Calculated properties

compound  space group  case  method  remark  result
TiNbN2 (titanium niobium nitride)  P4/mmm  under uniaxial strain of +0.5% in the [110] direction  PET-MAD-S 1.6 (machine-learned potential)  -  energy difference ΔE with respect to the unstrained lattice 0.383 meV/atom; uniaxial normal stress (compression negative) 2.434 GPa
CuInSe2  P-4m2  +3% uniaxial strain along [001]  optB88-vdW  -  energy difference ΔE with respect to the unstrained lattice 2.265 meV/atom; uniaxial normal stress (compression negative) 0.947 GPa
Se  P3121  +1.2% [0001]/[11-20] shear strain  MACE-MPA-0+D3(BJ) (machine-learned potential)  doubtful: it relaxed to a cell whose proportions differ from the given one's by over 8%  energy difference ΔE with respect to the unstrained lattice 0.139 meV/atom; τ 0.126 GPa
LiBiO2 (lithium bismuth oxide)  P4mm  biaxial ε∥ = +4.5%, (100) plane  PBE+D3(BJ)  doubtful: the cell's symmetry or starting geometry may have kept it from a lower structure  energy difference ΔE with respect to the unstrained lattice 1.153 meV/atom; mean in-plane normal stress in the tension-positive convention 0.483 GPa
PbSnO2 (lead tin oxide)  R3m  biaxial ε∥ = -3%, (0001) plane  r2SCAN  -  energy difference ΔE with respect to the unstrained lattice 14.48 meV/atom; mean in-plane normal stress in the tension-positive convention -4.385 GPa
Ta2WPtSi4 (tantalum tungsten platinum silicide)  Pm  under uniaxial strain of +0.75% in the [010] direction  PET-OMAD-S (machine-learned potential)  -  energy difference ΔE with respect to the unstrained lattice 0.286 meV/atom; uniaxial normal stress (compression negative) 0.810 GPa
WMoO5 (tungsten molybdenum oxide)  Amm2  biaxial ε∥ = -1.5%, (100) plane  MACE-MPA-0 (machine-learned potential)  -  energy difference ΔE with respect to the unstrained lattice 7.613 meV/atom; mean in-plane normal stress in the tension-positive convention -5.881 GPa
C4NbTaVZr  R3m  biaxial ε∥ = +2%, (0001) plane  PET-OMat-S (machine-learned potential)  -  energy difference ΔE with respect to the unstrained lattice 13.57 meV/atom; mean in-plane normal stress in the tension-positive convention 9.515 GPa
Sc5Al2P7 (scandium aluminum phosphide)  C2/m  biaxial ε∥ = -1%, (010) plane  PET-OMAD-S (machine-learned potential)  -  energy difference ΔE with respect to the unstrained lattice 2.878 meV/atom; mean in-plane normal stress in the tension-positive convention -2.676 GPa
S3SeZn4  P3m1  under uniaxial strain of +1% in the [11-20] direction  Stillinger-Weber (force field)  -  energy difference ΔE with respect to the unstrained lattice 0.495 meV/atom; uniaxial normal stress (compression negative) 0.797 GPa
Co3NiPbSi  P3m1  under uniaxial strain of -1.5% in the [0001] direction  MACE-MPA-0 (machine-learned potential)  -  energy difference ΔE with respect to the unstrained lattice 0.131 meV/atom; uniaxial normal stress (compression negative) -0.205 GPa
ScAlN2 (scandium aluminum nitride)  C2/m  [001] axis strained by -3%, remaining dimensions unchanged  PBEsol  -  energy difference ΔE with respect to the unstrained lattice 12.71 meV/atom; uniaxial normal stress (compression negative) -14.24 GPa
B1 AgBr  -  biaxial ε∥ = +1%, (111) plane  GFN1-xTB (tight binding)  -  energy difference ΔE with respect to the unstrained lattice 0.433 meV/atom; mean in-plane normal stress in the tension-positive convention 0.274 GPa
GaInSeTe  Cm  biaxial ε∥ = +0.75%, (100) plane  PBE+D3(BJ)  -  energy difference ΔE with respect to the unstrained lattice 0.621 meV/atom; mean in-plane normal stress in the tension-positive convention 0.515 GPa
Na4O5Te  P-1  biaxial ε∥ = -1.2%, (100) plane  PBE  -  energy difference ΔE with respect to the unstrained lattice 1.760 meV/atom; mean in-plane normal stress in the tension-positive convention -1.626 GPa
GaSe (gallium selenide)  -  two-dimensional (2D) nanosheet, in-plane strain: +0.8%, biaxial  MACE-MPA-0 (machine-learned potential)  -  energy difference ΔE with respect to the unstrained lattice 1.110 meV/atom; mean in-plane stress (σxx + σyy)/2 (negative in compression) 0.693 N/m
Al2AsP  R3m  +1.5% biaxial strain in the (11-20) plane, other dimensions held  GFN1-xTB (tight binding)  -  energy difference ΔE with respect to the unstrained lattice 4.722 meV/atom; mean in-plane normal stress in the tension-positive convention 2.255 GPa
TaNbVN3 (tantalum niobium vanadium nitride)  P-6  biaxial ε∥ = -1.5%, (0001) plane  PET-MAD-S 1.6 (machine-learned potential)  -  energy difference ΔE with respect to the unstrained lattice 9.299 meV/atom; mean in-plane normal stress in the tension-positive convention -9.479 GPa
Ga2AlAs3 (gallium aluminum arsenide)  Imm2  biaxial ε∥ = +3%, (001) plane  PET-OMat-S (machine-learned potential)  -  energy difference ΔE with respect to the unstrained lattice 13.10 meV/atom; mean in-plane normal stress in the tension-positive convention 2.850 GPa
NiAg intermetallic  R-3m  +3% (11-20) biaxial strain, out-of-plane dimension fixed  EAM (force field)  -  energy difference ΔE with respect to the unstrained lattice 21.89 meV/atom; mean in-plane normal stress in the tension-positive convention 7.491 GPa
alpha-GeTe  -  biaxial ε∥ = -0.8%, (0001) plane  PBEsol  -  energy difference ΔE with respect to the unstrained lattice 1.154 meV/atom; mean in-plane normal stress in the tension-positive convention -0.830 GPa
CoPd3Se2Te2  P3m1  biaxial ε∥ = +2.4%, (0001) plane  MACE-MPA-0 (machine-learned potential)  -  energy difference ΔE with respect to the unstrained lattice 8.694 meV/atom; mean in-plane normal stress in the tension-positive convention 3.030 GPa
HgO (mercury oxide)  P3221  biaxial ε∥ = +1.5%, (0001) plane  PBE+D3(BJ)  -  energy difference ΔE with respect to the unstrained lattice 0.974 meV/atom; mean in-plane normal stress in the tension-positive convention 0.753 GPa
GeO8Si2Sn  P2/m  under uniaxial strain of +3% in the [010] direction  rigid-ion Morse (force field)  -  energy difference ΔE with respect to the unstrained lattice 8.086 meV/atom; uniaxial normal stress (compression negative) 8.944 GPa